Compound, Symmetry, Theory, Mean distance d_avg of the 4 nearest atoms from the Nb site [Å]
NiNb2O6, C2/m, GGA-PBEsol, 1.891
AgHfNbO5 (silver hafnium niobium oxide), C2/c, GGA-PBEsol, 1.848
Ag3NbS2Te2, C2, GGA-PBEsol, 2.465
InNbO4 (indium niobate), C2/m, r2SCAN meta-GGA, 1.899